Simulation summary

Compound & Space group & System & Functional & Remark & Result \\
\hline
O vacancy with added N near the amorphous HfO$_{2}$/amorphous In$_{3}$GaZn$_{2}$O$_{8}$ interface & - & 0.1 Å from interface 1 on the amorphous HfO$_{2}$ side & HSE06 hybrid DFT & one site in one model; this method missed its lab check & isotropic 14N hyperfine parameter at the most spin-polarized atom in charge state +4 34.2 MHz \\
alpha-tellurium(IV) oxide & - & $\mathrm{F_{i}}$ defect & DD-RSH-CAM & - & d$_{NN}$(F–Te) at q = +1 1.82 Å; d$_{NN}$(F–Te) at q = -1 2.20 Å \\
amorphous InGaZnO_x (In/Ga/Zn molar ratio 1/3/2) & - & O atom (bonded to 2 In, 1 Ga and 1 Zn; 3.50 Å from the defect) at an O vacancy (charge +2; the missing O was bonded to 2 In, 1 Ga and 1 Zn; nearest metals Ga at 2.1 Å, In at 2.3 Å, Zn at 2.5 Å, In at 2.7 Å and Ga at 3.6 Å) & r2SCAN meta-GGA & not checked against measurements; a learned potential made the glass; includes a lasting rearrangement of the glass; without the cell's charged background, about 0.2 eV higher per unit of positive charge; with the core hole its sign may differ & initial-state O 1s core-level binding energy shift relative to the O average in the defect-free film 0.16 eV; initial-state chemical shift of the O 1s XPS binding energy from the same atom's defect-free value -0.10 eV \\
cubic NiAl (nickel monoaluminide) & Pm$\bar{3}$m, cubic & vacancy-mediated migration of Au, Al sublattice, paired with V_Al, rich limits at the elemental references or the onset of spontaneous vacancy formation, other compounds not considered & RPBE on r2SCAN geometries & the same calculation in r2SCAN missed its lab check; diffusion in real samples may be far faster & activation energy of diffusion with equilibrium vacancies, Ni-rich 2.73 eV; activation energy of diffusion with equilibrium vacancies, Al-rich 3.77 eV \\
the reaction HBr* → Br* + H* on Mo(111) & - & - & rev-vdW-DF2 & this method missed its lab check; the saddle is mainly another motion than the bond's breaking & E$_{a}$ from the adsorbed reactant 0.05 eV; apparent activation barrier, referenced to the gas-phase reactant -0.40 eV \\
argon–thallium neutral-atom pair in isolation & - & lowest state found, E(AB) − E(A) − E(B) & scalar-relativistic r2SCAN & not checked against measurements; lacks spin-orbit coupling, which matters here & interaction energy at a separation of 1 Å 172.7 eV; interaction energy at a separation of 1.1 Å 115.8 eV; interaction energy at a separation of 1.2 Å 79.04 eV; interaction energy at a separation of 1.3 Å 54.50 eV; interaction energy at a separation of 1.4 Å 37.83 eV; interaction energy at a separation of 1.5 Å 26.39 eV \\
elementary step SiH$_{3}$CH$_{3}$* → SiH$_{2}$CH$_{3}$* + H* on the Si-terminated (011) surface of PtSi (axes b < a < c) & - & - & optB88-vdW//rev-vdW-DF2 & the same calculation in rev-vdW-DF2 missed its lab check & E$_{a}$ from the adsorbed reactant 0.45 eV; apparent activation barrier, referenced to the gas-phase reactant 0.06 eV \\
amorphous InGaZnO_x (In/Ga/Zn molar ratio 1/2/1) & - & O atom (bonded to 1 In and 2 Ga; 3.06 Å from the defect) at an O vacancy (charge 0; the missing O was bonded to 1 In and 2 Ga; nearest metals In at 1.6 Å, Ga at 1.7 Å, Ga at 2.9 Å, In at 3.1 Å and Zn at 3.4 Å) & LAK on r2SCAN geometries & such values missed their lab check; a learned potential made the glass; includes a lasting rearrangement of the glass & nuclear quadrupole coupling constant C_Q of ¹⁷O 4.41 MHz \\
polar orthorhombic (Pca21) HfO2 with Si on 6.25% of the cation sites & - & (001) film at -3% biaxial strain, one quasi-random Hf30Si2O64 cell, lowest unconstrained path found for polarization reversal in 32 formula units & DFT-LDA & not checked against measurements & energy barrier to polarisation reversal, ΔE$_{b}$ 22.1 meV per formula unit \\
OH/NH-covered β-Si$_{3}$N$_{4}$(0001), with 6.0 OH nm⁻² and 6.0 NH nm⁻² & - & reaction O-H* + HfCp(NMe2)3 → O-Hf(NMe2)3* + CpH (HfCp(NMe2)3 = (cyclopentadienyl)tris(dimethylamido)hafnium), supercell area 1.50 nm², p$_{gas}$ = 10 Pa & transition-state theory on rev-vdW-DF2//r2SCAN+rVV10 & this method missed its lab check on sticking probabilities; an approximate top, which may be no true saddle; the slab has a lower form; with estimated vibrations & log10 of the net rate per site in s⁻¹ at 150 °C, ignoring competing reactions -9.8; log10 of the net rate per site in s⁻¹ at 250 °C, ignoring competing reactions -8.7; log10 of the net rate per site in s⁻¹ at 350 °C, ignoring competing reactions -8.0; log10 of the net rate per site in s⁻¹ at 450 °C, ignoring competing reactions -7.4 \\
H-covered Si(001)-2×1 with unrebonded SB steps & - & reaction Cl(g) + H* → HCl(g) (abstraction by a radical) at a surface Si atom at a step's edge, in-plane supercell area 4.73 nm² & transition-state theory on r2SCAN+rVV10 & this method missed its lab check on barriers; a barrierless path may exist; an electron probably moves on adsorption; other bonds change too; the surface has already gained unpaired spins & log10 of the rate constant in s⁻¹ from the adsorbed state at 400 °C 6.9; log10 of the rate constant in s⁻¹ from the adsorbed state at 600 °C 8.6; log10 of the rate constant in s⁻¹ from the adsorbed state at 800 °C 9.7; log10 of the rate constant in s⁻¹ from the adsorbed state at 1000 °C 10.4 \\
transition state of the gas-phase ligand exchange Ir(Me-amd)(CO)2 + BH3 → IrH(CO)2 + BH2N(C(CH3)(NCH3))(CH3) & - & singlet path, step 2 of 2; Me-amd: N,N'-dimethylacetamidinate & ωB97X-D3(BJ) & - & boron–nitrogen distance for the bond that the reaction forms 1.52 Å; bond order (Mayer) of the B–N bond formed on going from reactants to products 0.97 \\
α-aluminum trifluoride & - & $\mathrm{Zr_{Al}}$ defect & HSE06 hybrid DFT & less sure for a partly filled d or f shell; the host's gap may be too narrow; this method missed its lab check & ε(+1/0) − E$_{v}$ 7.50 eV; donor ionization energy (+1/0) 3.03 eV; acceptor ionization energy (0/-1) 9.44 eV; E$_{c}$ − ε(0/-1) 1.10 eV \\
indium zinc oxide (amorphous, 1 In per 1 Zn) & - & O atom (bonded to 2 In and 3 Zn; 3.11 Å from the defect) at interstitial H (charge -1; as H on metal; nearest metals Zn at 1.6 Å, Zn at 1.8 Å, In at 2.6 Å, In at 2.8 Å and Zn at 3.2 Å) & HSE06 on r2SCAN geometries & such values missed their lab check; a learned potential made the glass; usually not the lowest form at this charge; includes a lasting rearrangement of the glass & nuclear quadrupole coupling constant C_Q of ¹⁷O 1.73 MHz \\
gas-phase reaction HN(CH3)2 + cyclo[OSiH2OSiH2] → CH3N(CH3)SiH2OSiH2OH & - & second reactant: a molecular model of a siloxane ring of two Si; surface modeled: silica & PBE0-D3(BJ)//ωB97X-D3(BJ) & not checked against measurements & 298 K reaction enthalpy -91.0 kJ/mol \\
single Rh_Al defect 2.3 Å beneath the Al-terminated (001) surface of θ-CuAl$_{2}$ & - & - & r2SCAN+rVV10 on rescaled rev-vdW-DF2 geometries & the same calculation in rev-vdW-DF2 missed its lab check on pure metals & Rh-for-Al substitution energy vs. solid rhodium and aluminum -0.96 eV; ΔE$_{seg}$ (this site minus the equivalent site at 4.7 Å depth) 0.00 eV \\
gas-phase dissociative ionization e⁻ + SnMe2F → SnMe2⁺ + F + 2 e⁻ & - & - & PBE0-D3(BJ)//ωB97X-D3(BJ) & not checked against measurements & reaction threshold energy from thermochemistry at 0 K 11.57 eV \\
clean (0001) surface of cobalt & - & Si atom (in C3H7ClSi; bonded to C and Cl, and to 2 Co of the surface) of reacted Si(nPr)Cl3 (split into C3H7ClSi (on Co) and 2 × Cl (on Co)), adsorbate coverage of 1.19 per nm² & RPBE ΔSCF on r2SCAN+rVV10 geometries & its lab check passed, but had no case like this; other products may be lower & silicon 2p3/2 electron binding energy below the Fermi level after calibration against a single experimental peak 99.86 eV \\
non-crystalline TiO$_{2}$ with 4.1 surface OH groups per square nanometer & - & reaction O-H* + Ru(PhEt)(Et-chd) → O-Ru(Et-chd)(PhEt·H)* (Ru(PhEt)(Et-chd) = (1-ethyl-1,4-cyclohexadiene)(ethylbenzene)ruthenium), in-plane cell area 1.46 nm² & optB88-vdW//r2SCAN+rVV10 & r2SCAN+rVV10 missed its lab check on barriers; a higher saddle may lie on the way; a lower path may exist; crowded by its periodic images; one patch of a glass that a learned potential made; the saddle covers only part of the step & activation energy from the adsorbed state 1.15 eV \\
near-interfacial N-centered dangling bond in Al$_{2}$O$_{3}$-on-Al$_{0.25}$Ga$_{0.75}$N(0001) (back-bond atoms: 2 Ga, 1 Al) & - & 1.1 Å into the Al0.25Ga0.75N from interface 2, the N face, (000-1), of Al0.25Ga0.75N against Al2O3, total charge 0, reaction: N• + H2 → N-H + H & HISS & one path at one site in one model; a doubtful saddle; no saddle lies above both ends; not checked against measurements & energy of the transition state with respect to the neutral dangling bond plus free H$_{2}$ 0.78 eV \\
4H-carborundum & P6$_{3}$mc, hexagonal & $\mathrm{H_{C}}$ defect, 4H polytype, H displaced from the quasi-cubic C site, q = +1, defect density 1e20 cm^-3, without phonon-carrier scattering & HSE06 (partly with r2SCAN force constants) + T-matrix and Boltzmann transport & the same calculation in r2SCAN missed its lab check on dopants that give free carriers; the defect's scattering is probably a little low; from a small supercell, whose images affect the defect strongly; rough, as an atom is too loosely held to be harmonic & lattice thermal conductivity perpendicular to the c axis at 300 K 129 W/(m·K); lattice contribution to the thermal conductivity in the c direction at 300 K 109 W/(m·K) \\
hexafluorobutadiene adsorbed on bare NiSi(010), in the setting Pnma, whose b is the shortest axis & - & not dissociated, surface concentration 0.89E14 cm-2 & r2SCAN+rVV10 & the thin slab distorts; the surface is metastable, as it has a lower form; at best metastable, as a reacted form is lower in r2SCAN+rVV10 & surface distortion energy 0.11 eV; adsorbate distortion energy 3.36 eV; interaction energy of the strained adsorbate and surface in the distortion/interaction analysis -6.22 eV; nonlocal dispersion contribution to the adsorption energy -0.52 eV \\
AlB2-type tantalum diboride & - & single-crystalline, specularity parameter p = 0, average over crystal orientations & PBEsol + a Boltzmann size-effect model & not checked against measurements; its bulk resistivity comes from a calculation that missed its lab check & 295 K resistivity of a square nanowire, 5 nm × 5 nm cross-section 20.6 μΩ-cm; 295 K resistivity of a square nanowire, 10 nm × 10 nm cross-section 14.8 μΩ-cm; 295 K resistivity of a square nanowire, 20 nm × 20 nm cross-section 11.9 μΩ-cm; 295 K resistivity of a square nanowire, 50 nm × 50 nm cross-section 10.2 μΩ-cm \\
T-phase (P4mm) PbTiO$_{3}$ (001) layer between two grounded Pt (001) contacts & - & 17 cation planes thick, ending in TiO2, fcc Pt strained to fit the film, abrupt single-domain model, with Sn in place of all the outermost cations at its top interface, polarized toward the top interface & PBEsol on r2SCAN+rVV10 geometries & the same calculation in HSE06 missed its lab check; carriers spilled into the film in r2SCAN+rVV10, so barriers and fields reflect a pinned band edge, not the interface & electron Schottky barrier height with polarization pointing away from the interface 1.01 eV; E$_{C}$ − E$_{F}$ at the interface that the polarisation points towards 2.13 eV; depth of the valence-band maximum below the electrode Fermi level (P away from the interface) 0.74 eV; hole barrier Φ$_{h}$ at the interface with positive bound polarization charge -0.39 eV \\